DFT results

| compound | symmetry | case | method | remark | result | experiment |
|---|---|---|---|---|---|---|
| TaNbAl6 | C2/m, No. 12 | Fe at the Al position (FeAl) (next to 8 Al, 2 Nb and 2 Ta), 1 out of 18 | GGA-PBE | - | density of electronic states g(E) within roughly 0.4 eV on either side of the Fermi level 0.315 states/eV per atom; spin polarization ratio near the Fermi energy -19.94 %; net μ_spin per cell 3.658 μB; max. atomic spin moment ms 2.854 μB | - |
| SnGeSe2S2 | - | two-dimensional crystal | HSE06@PBE | - | E_vac − E_VBM 6.44 eV | - |
| MoTaO4 | P-421m | - | CHGNet 0.3.0 (machine-learned potential) | doubtful: it relaxed to a cell whose proportions differ from the given one's by over 8% | atomic volume 12.5 Å^3/atom | - |
| wurtzite AlAs | P63mc | - | PBE0@PBE | - | computed energy gap 3.06 eV | AlAs (F-43m): band gap 2.16 eV (approximate) |
| AuScSSe | P3m1, No. 156 | two-dimensional crystal, 3 monolayers | HSE | doubtful: the run may have ended in a false, metastable or unconverged electronic or spin state | E_vac − E_VBM 5.58 eV | - |
| Pt5S2Se8 | P-3m1, No. 164 | Sb at the Se position (SbSe) (site 2 of 4), 3.12% Sb substitution | PBE+D3(BJ) | - | density of electronic states g(E) within roughly 0.4 eV on either side of the Fermi level 0.248 states/eV per atom | - |
| Si3Ge3N8 | Pm, No. 6 | - | PBEsol+D3(BJ) | - | computed width of the largest electronic gap close to EF 3.251 eV; computed electronic gap between occupied and empty levels 3.251 eV | - |
| LaIr3 | C2/m, No. 12 | neutral Ir on the La site (IrLa) (16-fold site), 36-atom supercell | GGA-PBEsol | - | density of electronic states g(E) within roughly 0.4 eV on either side of the Fermi level 0.958 states/eV per atom | - |
| WSSe | P-6m2, No. 187 | Bi at the Se position (BiSe), 1 out of 8 | GGA-PBE | doubtful: it includes the strain energy of another functional's geometry | energy of substitution 2.36 eV | - |
| InCl | - | (001)-oriented slab, roughly 9 Å in thickness, outermost In sites occupied by Li | HSE | - | E_vac − E_CBM 3.14 eV | - |
| HfWO4 | P-1 | (100) surface, 5.0 Å film | LDA | - | E_vac − E_CBM 3.24 eV | - |
| HfZrSi2O8 | I-4m2 | neutral Si vacancy (site 2 of 2), 36-atom cell, from the pure elements | MACE-MPA-0+D3(BJ) (machine-learned potential) | - | defect formation energy 14.76 eV | - |